Q: What does r²SCAN+rVV10 give for Cs<sub>2</sub>Pd<sub>3</sub>Po<sub>4</sub> in Fmmm, No. 69?
A: The Pd–Po nearest-neighbor distance is 2.71 Å and the closest Cs–Cs contact distance is 3.96 Å.

Q: What does DFT-r2SCAN give for RuRh<sub>3</sub>Pt<sub>12</sub> in P4/mmm, No. 123?
A: The closest Pt–Pt contact distance is 2.75 Å, the Ru–Pt nearest-neighbor distance is 2.75 Å and the Rh–Pt nearest-neighbor distance is 2.76 Å.

Q: What does r²SCAN+rVV10 give for C<sub>26</sub>H<sub>28</sub>Cl<sub>2</sub>N<sub>4</sub>O<sub>2</sub>RuS<sub>2</sub> in C2, No. 5?
A: The H–C nearest-neighbor distance is 1.08 Å, the N–C nearest-neighbor distance is 1.32 Å, the closest C–C contact distance is 1.39 Å, the O–S nearest-neighbor distance is 1.49 Å, the C–Cl nearest-neighbor distance is 1.74 Å and the N–Ru nearest-neighbor distance is 2.08 Å.

Q: What does DFT-r2SCAN give for CoNi<sub>4</sub>Pt<sub>3</sub> in C2/m, No. 12?
A: The Co–Ni nearest-neighbor distance is 2.51 Å and the Ni–Pt nearest-neighbor distance is 2.56 Å.

Q: What does r²SCAN+rVV10 give for Cs<sub>5</sub>S<sub>2</sub>I in I4/mcm, No. 140?
A: The Cs–S nearest-neighbor distance is 3.31 Å and the Cs–I nearest-neighbor distance is 3.82 Å.

Q: What does DFT-r2SCAN give for Zr<sub>2</sub>AgGe<sub>2</sub> in P4/mbm, No. 127?
A: The closest Ge–Ge contact distance is 2.47 Å, the Ag–Ge nearest-neighbor distance is 2.72 Å and the Zr–Ge nearest-neighbor distance is 2.73 Å.

Q: What does DFT-r2SCAN give for Sc<sub>2</sub>Ir<sub>5</sub>Ge in Pbam, No. 55?
A: The Ir–Ge nearest-neighbor distance is 2.58 Å, the closest Ir–Ir contact distance is 2.70 Å and the Sc–Ir nearest-neighbor distance is 2.70 Å.

Task: estimate the r²SCAN+rVV10 result for Rb<sub>4</sub>HgBi<sub>2</sub> in R-3m, No. 166.
Answer: Hg–Bi nearest-neighbor distance 2.74 Å and Rb–Bi nearest-neighbor distance 3.68 Å

Q: What does DFT-r2SCAN give for Sr2NiRuGa6 in C2/m?
A: The Ni–Ga nearest-neighbor distance is 2.32 Å, the Ru–Ga nearest-neighbor distance is 2.46 Å and the Sr–Ga nearest-neighbor distance is 3.27 Å.

Q: What does DFT-r2SCAN give for Pr<sub>5</sub>Ga<sub>3</sub> in I4/mcm, No. 140?
A: The closest Ga–Ga contact distance is 3.09 Å, the closest Pr–Pr contact distance is 3.09 Å and the Pr–Ga nearest-neighbor distance is 3.13 Å.

Task: estimate the r²SCAN+rVV10 result for C<sub>14</sub>H<sub>12</sub>CuN<sub>2</sub>O<sub>8</sub>S<sub>2</sub> in P-1, No. 2.
Answer: Cu–O nearest-neighbor distance 1.94 Å

Task: estimate the r²SCAN+rVV10 result for NaLiTeSe3 in P21/m.
Answer: Li–Se nearest-neighbor distance 2.53 Å, Te–Se nearest-neighbor distance 2.68 Å and Na–Se nearest-neighbor distance 2.90 Å